Simulation summary

Q: What does DFT-PBEsol give for a (100)-cut slab of Sn₂AuPtSr (~9 Å thick, indexed on the ordered crystal's axes, outermost Sn replaced by In) (remark: doubtful)?
A: The density of states within about 0.2 eV of the Fermi energy is 0.506 states/eV per atom.